the study of adsorption in HSE06 (starting from r²SCAN's structures) run on HfAu8 (P-31m), (0001) surface finished: COOH adsorption energy (HSE06) = 0.10 eV, HCOO adsorption energy (HSE06) = -0.01 eV, COOH adsorption energy minus HCOO adsorption energy with the HSE06 hybrid functional = 0.11 eV
the study of adsorption in HSE06 (starting from r²SCAN's structures) run on Sn4AuNi8Te8 (P6_3/mmc), (0001) surface plane finished: COOH adsorption energy (HSE06) = -0.47 eV, HCOO adsorption energy (HSE06) = -0.25 eV, COOH adsorption energy minus HCOO adsorption energy with the HSE06 hybrid functional = -0.22 eV